First-principles data

According to r2SCAN+rVV10, a neutral Si-site vacancy in Ta4SiTe4 in No. 55 (Si-rich limit) has a defect formation enthalpy ΔH_f of 5.11 eV.
According to DFT (r2SCAN), a (001)-oriented RuAl6 surface in No. 63 (outermost layer a half layer of Al, subsurface Al) has a work function of 4.32 eV.
According to r2SCAN+rVV10, a (100)-oriented elpasolite Cs2AgSbCl6 surface (outermost layer a half layer of Cs2Cl2, subsurface AgSbCl4) has a lowest empty surface level below the bottom of the conduction band of 0.20 eV and an isotropic part of the surface stress tensor (positive for tension) of 0.4 N/m.
According to r2SCAN+U, a (20-1)-oriented Ba2Ti6O13 surface in No. 12 (outermost layer O, subsurface O and Ba, from the bulk band edges) has an ionization potential of 3.27 eV.
According to r2SCAN+U+rVV10, FePtBr6 in C2/c has a net magnetic moment μ of 0.00 μB/atom.
At the r2SCAN with HSE06 band edges level, Ti incorporated on the In sublattice in ZnInGaO4 in No. 160 (remark: further charges may be stable) shows a (0/+) defect level above the top of the valence band of 2.80 eV and a donor ionization energy (0/+) of 0.21 eV.
At the DFT (r2SCAN) level, a (101)-oriented BaCu2As2 surface in No. 139 (outermost layer As, subsurface Cu) shows a work function of 4.47 eV.
At the r2SCAN+rVV10 with HSE06 band edges level, Mg on Cu's site in Cu2CdGeTeSe3 in Cm (in the growth that favours it most) (remark: further charges may be stable) shows a formation energy at the VBM for charge state +1 of 0.22 eV and a formation energy at the VBM for charge state 0 of 1.01 eV.
According to DFT (r2SCAN), Y2MgGe2 in P4/mbm has a formation energy per atom of -0.88 eV/atom.
According to r2SCAN with HSE06 band edges, Li incorporated on the Zn sublattice in ZnRhF5 in No. 15 (in the growth regime where the defect forms most readily) (remark: further charges may be stable) has a formation energy with the Fermi level at midgap of -0.29 eV.
At the r2SCAN+rVV10 level, a (001)-oriented Au3Sn2Sb2 surface in No. 12 (outermost layer Sb, subsurface Au) shows a surface energy σ of 0.82 J m-2.
At the DD-RSH-CAM level, an O-site vacancy in ordered Mg0.25Zn0.75O in No. 8 (crystallographic site 2a located at 0.31, 0, 0.3) (remark: further charges may be stable) shows a (0/2+) defect level above the top of the valence band of 3.07 eV and a (0/2+) defect level below the bottom of the conduction band of 1.66 eV.
According to hybrid DFT (HSE06), S incorporated on the Cl sublattice in C13H11ClCuN3 in No. 36 (remark: further charges may be stable) has an acceptor ionization energy (-/0) of 1.68 eV and a (-/0) defect level below the bottom of the conduction band of 0.79 eV.
At the r2SCAN with HSE06 band edges level, Li incorporated on the Zn sublattice in cubic ZnS (remark: further charges may be stable) shows a N_unpaired (q = 0) of 1 and a N_unpaired (q = -1) of 0.00.
At the hybrid DFT (HSE06) level, Cl incorporated on the S sublattice in RhSF in No. 156 shows a (0/+) defect level above the top of the valence band of 1.18 eV, a donor ionization energy (0/+) of 0.86 eV, an acceptor ionization energy (-/0) of 1.83 eV and a (-/0) defect level below the bottom of the conduction band of 0.22 eV.
At the hybrid DFT (HSE06) level, a (10-11)-oriented Sc3GaO6 surface in No. 148 (outermost layer a half layer of Sc, subsurface O and O, from the bulk band edges) shows a conduction band minimum below the vacuum level of 0.46 eV.
According to DFT (r2SCAN), a (100)-oriented NaPb2IO6 surface in No. 14 (outermost layer a half layer of Na, subsurface O, from the bulk band edges) has a conduction band minimum below the vacuum level of 1.66 eV.
According to hybrid DFT (HSE06), a pair made of Ca incorporated on the Zr sublattice and Sr incorporated on the Zr sublattice in m-ZrO2 (remark: the host may rearrange around Ca_Zr–Sr_Zr(0); the host may rearrange around Ca_Zr(0); the host may rearrange around Sr_Zr(0)) has an E_b (Ca_Zr^0 + Sr_Zr^0 -> (Ca_Zr–Sr_Zr)^0, positive = bound) of 1.27 eV.
According to DFT (r2SCAN), a random alloy of Ti1.5Ta1.5Ge in I-4 has an enthalpy of mixing of -17.4 meV atom⁻¹, an interaction parameter Ω of -0.093 eV per shared site, a net spin magnetic moment per atom of 0.00 μB/atom, a theoretical density of 10.19 g/cm^3 and a departure of the cell volume from Vegard's law (positive if larger) of -0.4 %.
At the hybrid DFT (HSE06) level, a (0001)-oriented Sr5Bi2Te2S6 surface in No. 164 (outermost layer Te, subsurface Bi, from the bulk band edges) shows a conduction band minimum below the vacuum level of 3.97 eV.
At the hybrid DFT (HSE06) level, a (100)-oriented TlAgS surface in No. 62 (outermost layer a half layer of Tl, subsurface S, from the bulk band edges) shows an ionization potential of 4.15 eV.
At the r2SCAN with HSE06 band edges level, interstitial Cu in hexagonal diamond Si in P63/mmc shows a N_unpaired (q = +1) of 0.00 and a N_unpaired (q = 0) of 1.
At the r2SCAN+rVV10 with HSE06 band edges level, a Se-site vacancy in ordered MoSe1.5S0.5 in No. 156 (Wyckoff 1a (0, 0, 0.62), at the chemical potential limit that most favors the defect) (remark: further charges may be stable) shows a formation energy at the VBM for charge state 0 of 1.78 eV, a formation energy at the VBM for charge state -1 of 2.85 eV and a formation energy at the VBM for charge state -2 of 4.34 eV.
According to r2SCAN with HSE06 band edges, antisite Sb on the Ge sublattice in ScGeSbO6 in No. 102 (in the growth regime where the defect forms most readily) (remark: further charges may be stable) has a formation energy at the VBM for charge state +1 of -2.66 eV and a formation energy at the VBM for charge state -1 of 4.95 eV.